Calculated properties

formula; space group; case; method; remark; calculated band gap [eV]; measured
cubic ordered Cd₀.₂₅Hg₀.₇₅Te; Pm3̄m; -; PBEsol; -; 0.00; -
tetragonal CuGaSeS; P4/mmm; -; PBE; -; 0.00; CuGaSeS (I-42d): optical gap 1.92 eV (temperature not clearly stated, probably 77 K, absorption)
hexagonal CdS; -; -; HSE06; -; 2.22; band gap 2.4 eV (greenockite)
monoclinic ScBi₂SbTe₆; Cm; -; SCAN; -; 0.62; -
CaIrO3-type NaMgF₃; -; -; PBEsol+D3(BJ); -; 6.74; -
NiAs-type NiSb(101̄0) surface; -; 6.9 Å thick film; LDA; -; 0.00; -
tetragonal AgFeAs(001) surface; P4/nmm; 18.3 Å thick film; PBE; doubtful; 0.00; -
monoclinic HfO₂(010) surface; -; 7.7 Å thick film; LAK; -; 2.13; bulk HfO2 (monoclinic, P21/c): band gap 5.8 eV